Calculated properties

Crystal, Space group, Theory, Result, experiment
NbTi2Se6, "R-3, No. 148", r2SCAN+D3(BJ), density 5.604 g/cm³; mean distance to the nearest neighbour 2.556 Å; lattice constant a 6.085 Å; lattice constant c 18.36 Å; mean distance from the Nb site to its 6 nearest neighbours 2.585 Å, -
IrIn2, "P4/mmm, No. 123", r2SCAN, density 11.46 g/cm³; mean distance to the nearest neighbour 2.795 Å; lattice constant a 3.117 Å; lattice constant c 6.295 Å; mean distance from the Ir site to its 12 nearest neighbours 2.903 Å, -
Nb2VC3, "P-3m1, No. 164", r2SCAN, density 7.191 g/cm³; mean distance to the nearest neighbour 2.174 Å; lattice constant a 3.107 Å; lattice constant c 7.535 Å; mean distance from the Nb site to its 6 nearest neighbours 2.220 Å, -
Mg2Ga2Se5, "P-3m1, No. 164", r2SCAN+D3(BJ), density 4.670 g/cm³; mean distance to the nearest neighbour 2.464 Å; lattice constant a 3.872 Å; lattice constant c 15.97 Å; mean distance from the Ga site to its 4 nearest neighbours 2.438 Å, -
Al4S2TeSe3, P1, r2SCAN, density 3.461 g/cm³; mean distance to the nearest neighbour 2.305 Å; lattice constant a 6.688 Å; lattice constant b 6.784 Å; lattice constant c 6.909 Å; mean distance from Se to its 3 nearest neighbours 2.444 Å, -
Rb2P2SO5, Imm2, PBEsol, density 2.761 g/cm³; mean distance to the nearest neighbour 1.911 Å; lattice constant a 6.405 Å; lattice constant b 8.302 Å; mean distance from the Rb site to its first shell of neighbours 3.478 Å, -
NaIF2, "P6_3/mmc, No. 194", HSE06, density 3.651 g/cm³; mean distance to the nearest neighbour 2.212 Å; lattice constant a 4.015 Å; mean distance from the Na site to its 6 nearest neighbours 2.503 Å, -
Nb2Zn, P4/nmm, r2SCAN, density 8.171 g/cm³; mean distance to the nearest neighbour 2.788 Å; lattice constant a 3.394 Å; lattice constant c 8.861 Å; mean distance from the Zn site to its 14 nearest neighbours 2.975 Å, -
Ga2Sb2TeS3Se2, "P1, No. 1", HSE06, density 4.232 g/cm³; mean distance to the nearest neighbour 2.377 Å; lattice constant a 6.520 Å; lattice constant b 7.188 Å; lattice constant c 7.732 Å; mean distance from the Sb site to its 4 nearest neighbours 2.796 Å, -
rock-salt ZnO, Fm-3m, PBEsol, density 6.923 g/cm³; mean distance to the nearest neighbour 2.137 Å; lattice constant a 4.274 Å; mean distance from the Zn site to its 6 nearest neighbours 2.137 Å, "density 6.91 g/cm³ (rock salt), a = 4.28 Å (rock salt, high-pressure allotrope)"
Y4CNO2, I4/mmm, r2SCAN, density 5.853 g/cm³; mean distance to the nearest neighbour 2.432 Å; lattice constant a 4.909 Å; lattice constant c 9.739 Å; mean distance from the Y site to its 6 nearest neighbours 2.448 Å, -
Hg4CdSeTe4, "R3m, No. 160", r2SCAN, density 7.292 g/cm³; mean distance to the nearest neighbour 2.792 Å; lattice constant a 4.598 Å; lattice constant c 56.12 Å; mean distance from the Cd site to its 4 nearest neighbours 2.828 Å, -
CuGaSn, F-43m, r2SCAN, density 7.376 g/cm³; mean distance to the nearest neighbour 2.641 Å; lattice constant a 6.099 Å; mean distance from the Cu site to its 8 nearest neighbours 2.641 Å, -
Y3AlN, "Pm-3m, No. 221", PBEsol, density 4.850 g/cm³; mean distance to the nearest neighbour 2.557 Å; lattice constant a 4.723 Å; mean distance from Y to its 2 nearest neighbours 2.361 Å, -
CaZn2GeSi, "I-4m2, No. 119", r2SCAN, density 4.835 g/cm³; mean distance to the nearest neighbour 2.623 Å; lattice constant a 4.154 Å; lattice constant c 10.81 Å; mean distance from the Ge site to its 8 nearest neighbours 2.749 Å, -
NaFeSe3, "R-3, No. 148", PBEsol, density 5.040 g/cm³; mean distance to the nearest neighbour 2.478 Å; lattice constant a 6.645 Å; lattice constant c 16.32 Å; mean distance from the Se site to its 2 nearest neighbours 2.381 Å, -
IrRhCuGa, F-43m, r2SCAN, density 13.48 g/cm³; mean distance to the nearest neighbour 2.578 Å; lattice constant a 5.955 Å; mean distance from the Cu site to its 8 nearest neighbours 2.578 Å, -
Na5LiCl3Br3, "P1, No. 1", HSE06, density 2.104 g/cm³; mean distance to the nearest neighbour 2.612 Å; lattice constant a 6.284 Å; lattice constant b 7.614 Å; lattice constant c 8.862 Å; mean distance from Li to its 4 nearest neighbours 2.487 Å, -
HfVTa4Nb4, "P-1, No. 2", PBEsol, density 12.57 g/cm³; mean distance to the nearest neighbour 2.785 Å; lattice constant a 5.416 Å; lattice constant b 5.429 Å; lattice constant c 7.139 Å; mean distance from V to its 14 nearest neighbours 3.010 Å, -
La2Cu2Al5Ga, "Amm2, No. 38", PBEsol, density 5.319 g/cm³; mean distance to the nearest neighbour 2.570 Å; lattice constant a 6.009 Å; lattice constant b 5.987 Å; lattice constant c 10.58 Å; mean distance from Ga to its 4 nearest neighbours 2.614 Å, -
Pd5Zn2Cu, I4/mmm, r2SCAN, density 10.71 g/cm³; mean distance to the nearest neighbour 2.635 Å; lattice constant a 6.097 Å; lattice constant c 6.062 Å; mean distance from the Zn site to its 12 nearest neighbours 2.770 Å, -
NbPt, "P4/mmm, No. 123", PBEsol, density 15.10 g/cm³; mean distance to the nearest neighbour 2.785 Å; lattice constant a 2.785 Å; lattice constant c 4.083 Å; mean distance from the Nb site to its 12 nearest neighbours 2.819 Å, -
LuAuO, "P4/nmm, No. 129", r2SCAN, density 12.72 g/cm³; mean distance to the nearest neighbour 2.423 Å; lattice constant a 3.796 Å; lattice constant c 7.028 Å; mean distance from the Lu site to its 4 nearest neighbours 2.186 Å, -
ZrHfMo, "I4mm, No. 107", r2SCAN, density 10.09 g/cm³; mean distance to the nearest neighbour 2.847 Å; lattice constant a 3.389 Å; lattice constant c 10.48 Å; mean distance from the Hf site to its 13 nearest neighbours 3.144 Å, -